- Al₄GaNPAs₃ in Cm: evGW0@r2SCAN calculated band-gap energy 1.55 eV
- CdLaSn in P63/mmc: DFT-PBEsol (remark: without LO-TO splitting) highest optical phonon frequency at Γ 165 cm^-1
- Al₂Ga₂SbAs₃ in Pmm2: DFT-HSE06 calculated band-gap energy 1.21 eV
- GeSiC₂ in P-4m2: MACE-MPA-0 (machine-learned potential) volume 11.4 Å³ per atom
- Mo₂W₇ in P-3m1: MACE-MPA-0 (machine-learned potential) volume 15.9 Å³ per atom
- Li₂TaNb₅O₁₆ in P1: r2SCAN+D3(BJ) calculated direct gap E_g,dir 3.503 eV
- Sr₂Ir₂SnSi in P4mm: mBEEF (remark: doubtful: it relaxed to a cell whose proportions differ from the given one's by over 8%) volume 25.7 Å³ per atom
- NbIrAgPt in Pmmm: DFT-PBEsol bulk modulus 248 GPa
- Ga4InAs5 in I-4m2: DFT-PBEsol isotropic shear modulus μ (Hill approximation) 38.50 GPa, Hill-averaged Young's modulus 96.64 GPa, second-order elastic constant C11 124.0 GPa, second-order elastic constant C12 24.44 GPa, second-order elastic constant C13 48.11 GPa, second-order elastic constant C33 102.8 GPa
- Sn₂ZrF₈ in C2/m: DFT-HSE06 calculated band-gap energy 4.96 eV
- Y₄Al₃GaO₁₂ in P-1: DFT-PBEsol volume 10.3 Å³ per atom
- NiSiGe in F-43m: HISS density of states within about 0.2 eV of the Fermi energy 0.238 states/eV per atom, average band velocity magnitude at E_F 9.769 10⁵ m/s
- BeCu₂SiS₄ in I-42m, under biaxial strain of +2% in the (100) plane: DFT-PBEsol volume 16.5 Å³ per atom
- Si₄C₃Ge in P-43m, under biaxial strain of +1.5% in the (001) plane: MS-PBEl volume 13.0 Å³ per atom
- Y2SiMoO8 in I-4: CHGNet 0.3.0+D3(BJ) (machine-learned potential) (remark: doubtful: the cell is unstable against strain in DFT) isotropic shear modulus μ (Hill approximation) 38.79 GPa, Hill-averaged Young's modulus 108.1 GPa, second-order elastic constant C11 247.2 GPa, second-order elastic constant C12 162.9 GPa, second-order elastic constant C13 117.6 GPa, second-order elastic constant C33 232.0 GPa
- Cd₃ZnS₃Te in Pm: DFT (LDA) volume 25.0 Å³ per atom
- Ba2SrMg2Bi4 in C2/m: DFT-PBEsol (remark: without LO-TO splitting) highest optical phonon frequency at Γ 217 cm^-1
- Cs₂NaCaF₆ in Fm-3m, at 6 GPa: r2SCAN+D3(BJ) volume 16.0 Å³ per atom
- AlPO₄ in P2₁, +2.4% biaxial (001) strain at constant perpendicular cell length: HISS (remark: without LO-TO splitting) highest optical phonon frequency at Γ 1309 cm^-1
- ZrAgInAl in Pmmm, with the lattice vectors of ZrZnInAl: HSE12s calculated band-gap energy 0.00 eV
- MgBi₄O₈ in P-1, under biaxial strain of -2% in the (001) plane: DFT-PBEsol calculated direct gap E_g,dir 0.861 eV
- WRu₂Ni in P4/mmm: r2SCAN+rVV10 volume 13.2 Å³ per atom
- PtPdCuSn in I-4m2: DFT-PBEsol bulk modulus 185 GPa
- Sb3AsO2S4 in Cm: rVV10 (remark: doubtful) reciprocal of the direction-averaged inverse hole effective mass 1.772 mₑ